| formula | space group | method | net magnetic moment μ [μB/atom] |
|---|---|---|---|
| monoclinic CuF₃ (copper fluoride) | C2/m | mTASK | 0.50 |